[r²SCAN] Nb14WAl (P4/mmm): main component V_zz of the EFG tensor at W = 4.33 ×10²¹ V/m², asymmetry parameter η of the W EFG tensor = 0.00, main component V_zz of the EFG tensor at Al = -0.08 ×10²¹ V/m², asymmetry parameter η of the Al EFG tensor = 0.00, size of the Al NMR quadrupolar coupling C_Q = 0.271 MHz, highest nuclear quadrupole resonance frequency of aluminum = 0.081 MHz